amorphous HfO₂ surface with an OH density of 6.7 nm⁻², (cyclopentadienyl)tris(dimethylamido)hafnium adsorbed on a full inhibitor layer of CF3COOH (bound by CF3COOH + OH* → C2O2F3* + H2O; 4.2 per nm²), less one molecule per cell,, in-plane cell area 1.19 nm² / HSE06-D3(BJ)//r²SCAN+rVV10 (remark: not checked against measurements; one patch of a glass that a learned potential made) / molecular adsorption energy (negative if bound) -0.82 eV
F-terminated TiN(111) (a full F monolayer on the sites of the next N layer), tetrakis(dimethylamido)hafnium adsorbed, in-plane cell area 0.93 nm² / r²SCAN+rVV10 (remark: not checked against measurements) / molecular adsorption energy (negative if bound) -0.71 eV
Ru (0001), bare, Co(CO)3(NO) adsorbed on a full inhibitor layer of (dimethylamino)trimethylsilane (bound by SiMe3(NMe2) → SiC5H14N* + ½ H2; 1.9 per nm²), less one molecule per cell,, in-plane cell area 1.57 nm² / r²SCAN+rVV10 (remark: not checked against measurements) / molecular adsorption energy (negative if bound) -3.84 eV
bare W(110), bis(diethylamino)silane adsorbed on a full inhibitor layer of aniline (bound by aniline → C6H6N* + ½ H2; 2.7 per nm²), less one molecule per cell,, 1.48 nm² cell / r²SCAN+rVV10 (remark: not checked against measurements) / molecular adsorption energy (negative if bound) -2.65 eV